Calculated properties

TaCu5 (P4/mmm, no. 123) / HSE / lowest optical phonon at the zone centre (negative if imaginary) 84.77 cm⁻¹
Hf4Ta4Se3S (I4mm, no. 107) / r2SCAN+D3(BJ) / volume 19.2 Å³/atom
K3ZnF6 (P-1, no. 2), (001) plane strained biaxially by +3% / r2SCAN+D3(BJ) (remark: doubtful: a missing or small moment may come from starting with too little spin, or none) / density of states within about 0.2 eV of the Fermi level 0.984 states/eV per atom
IrAgCu2Al4 (P3m1, no. 156) / r²SCAN / energy of formation -0.39 eV/atom
CsKLa2O4 (P-6m2, no. 187) / LDA (VWN) / calculated band gap 3.03 eV
Au4SnSiBi4 (Pm, no. 6) / HISS / volume 26.2 Å³/atom
Cd2HgZnSe4 (Cm) / Stillinger-Weber (force field) / volume 26.5 Å³/atom
Cd3Mg4S6Se (R3m) / GGA-PBEsol / calculated smallest direct gap 1.865 eV
Cd2Zn3S2Se3 (Imm2), -1.5% uniaxial strain along [010] / Stillinger-Weber (force field) / energy relative to the unstrained cell 1.489 meV/atom / uniaxial stress, positive in tension -1.331 GPa
W3Ru (Immm) / RPA@r2SCAN / energy of formation 0.16 eV/atom
CdH4O2Br2 (C2/m, no. 12) / evGW@r2SCAN / calculated smallest direct gap 6.590 eV
TiGeO4 (Cmmm, no. 65), uniaxially strained by -1.5% along [001] / rigid-ion Morse (force field) / energy relative to the unstrained cell 3.022 meV/atom / uniaxial stress, positive in tension -6.575 GPa
LaRh2NiB (P4/mmm, no. 123) / MACE-MPA-0 (machine-learned potential) / shear modulus (Hill average) 43.43 GPa / Young's modulus (Hill average) 118.1 GPa / elastic constant C11 243.6 GPa / elastic constant C12 97.75 GPa / elastic constant C13 88.34 GPa / elastic constant C33 224.5 GPa
Ti2TaWN2 (P4mm, no. 99) / GGA-PBEsol / bulk modulus 238 GPa
K2ZnSiTe4 (I-42m, no. 121) / N12 / hole mass (harmonic mean over directions) 0.612 m_e / shear modulus (Hill average) 10.40 GPa / Young's modulus (Hill average) 26.19 GPa / elastic constant C11 29.30 GPa / elastic constant C12 12.68 GPa / elastic constant C13 6.79 GPa
AgScMnCl6 (P312, no. 149) / GGA-PBEsol / energy of formation -1.42 eV/atom
HfPbSi2O8 (I-4m2, no. 119) / mBJ / calculated band gap 2.74 eV
Al3TiRh4 (P4/mmm, no. 123), lattice parameters set to Mg3TiRh4 values / GGA-PBEsol / density of states within about 0.2 eV of the Fermi level 0.599 states/eV per atom
Hg2Zn3Se4Te (R3m, no. 160), external pressure of 4 GPa / Stillinger-Weber (force field) / volume 24.6 Å³/atom
ordered CrS1.5Se0.5 (P3m1, no. 156), external pressure of 8 GPa / DFT-LDA / lowest optical phonon at the zone centre (negative if imaginary) 60.55 cm⁻¹
Ni6Ge2Si (P-62m, no. 189), +2% (0001) biaxial strain, out-of-plane dimension fixed / PET-OMat-S (machine-learned potential) / energy relative to the unstrained cell 11.26 meV/atom / mean in-plane stress, positive in tension 7.426 GPa
SrIn2 (P4/nmm) / r²SCAN / phonon-limited resistivity at 300 K 27.7 μΩ cm
CaMgIn (P4/nmm, no. 129), external pressure of 2 GPa / HSE (remark: without LO-TO splitting) / top optical phonon 247 cm-1
NaAgLiSb (P63mc, no. 186) / r²SCAN / energy of formation -0.42 eV/atom
B2NP (P-4m2), +3% biaxial strain in the (110) plane, other dimensions held / GW (G0W0 from r2SCAN) / calculated band gap 2.16 eV
Be4Te3O (Amm2) / r²SCAN / calculated band gap 0.00 eV
InGaSb2Se2 (Pm, no. 6) / SCAN+rVV10 / volume 31.3 Å³/atom
silicon monotelluride (Cmc21, no. 36) / GW (G0W0 from r2SCAN) / calculated smallest direct gap 1.259 eV
Ga3AlSb2As2 (Pm) / r²SCAN / density 5.072 g/cm³ / mean distance to the nearest neighbour 2.509 Å / lattice constant a 6.864 Å / lattice constant b 4.165 Å / lattice constant c 7.211 Å / β of the conventional cell 90.06 °
Ba4PI4Br (C2/m) / GGA-PBEsol / volume 44.1 Å³/atom
LuZnPO (R-3m, no. 166) / MACE-MPA-0 (machine-learned potential) (remark: without LO-TO splitting) / top optical phonon 468 cm-1
Ti2VAg (P42/mmc) / r²SCAN / lowest optical phonon at the zone centre (negative if imaginary) 114.4 cm⁻¹